With PET-OMat-S (machine-learned potential), we obtain for S2SnSr in Pm, monoclinic an incompressibility of 38 GPa.